With GGA-PBEsol, we obtain for TaMoC2 [Imm2] an electronic density of states near the Fermi level (within about 0.2 eV) of 0.588 states/eV per atom and an avg. Fermi velocity vF of 3.344 10⁵ m/s.

Calculations on a nanosheet of MoSSe (constrained to the GeSSe lattice) with GGA-PBEsol (remark: doubtful) yield an electronic density of states near the Fermi level (within about 0.2 eV) of 0.381 states/eV per atom.

Calculations on Rb2InCuCl6 [Fm-3m] with GGA-PBEsol yield an electronic density of states near the Fermi level (within about 0.2 eV) of 0.183 states/eV per atom.

Calculations on MoIrCoNi [Pmmm] (constrained to the NbIrCoNi lattice) with TPSS yield an electronic density of states near the Fermi level (within about 0.2 eV) of 1.074 states/eV per atom, an avg. Fermi velocity vF of 2.649 10⁵ m/s, an electron spin polarization in an energy window around EF of 7.93 % and a largest local magnetic moment (spin contribution) of 0.956 μ_B.

Calculations on Ta3Mo2C5 [Immm] ((100)-plane biaxial strain: +2%) with LDA yield an electronic density of states near the Fermi level (within about 0.2 eV) of 0.456 states/eV per atom.

With LDA, we obtain for WSe3 [Pm-3m] an electronic density of states near the Fermi level (within about 0.2 eV) of 0.684 states/eV per atom and an avg. Fermi velocity vF of 6.201 10⁵ m/s.

Calculations on TaNb2P3 [Amm2] with GGA-PBE yield an electronic density of states near the Fermi level (within about 0.2 eV) of 0.196 states/eV per atom.

Calculations on Ti2TaNbW4 [P2/m] (uniaxial strain ε = -0.75% along [100]) with GGA-PBEsol yield an electronic density of states near the Fermi level (within about 0.2 eV) of 1.163 states/eV per atom, an E(ε) − E(0) of 0.722 meV/atom and a σ (uniaxial, tension positive) of -1.565 GPa.

With revPBE, we obtain for Sc2AgTiN4 [P-6m2] (-0.5% biaxial strain in the (0001) plane) an electronic density of states near the Fermi level (within about 0.2 eV) of 0.181 states/eV per atom, an E(ε) − E(0) of 0.342 meV/atom and an avg. in-plane stress (+ = tension) of -1.336 GPa.

With r²SCAN, we obtain for NbWS2Se2 [P-6m2] (at 1 GPa) an electronic density of states near the Fermi level (within about 0.2 eV) of 0.433 states/eV per atom.

Calculations on Sr2HfLaO6 [Fm-3m] with LDA yield an electronic density of states near the Fermi level (within about 0.2 eV) of 0.602 states/eV per atom.

With PBEsol+SOC, we obtain for TaNbP2 [P-6m2] ((0001) plane strained biaxially by +2.25%, remaining dimensions unchanged) (remark: doubtful) an electronic density of states near the Fermi level (within about 0.2 eV) of 0.202 states/eV per atom.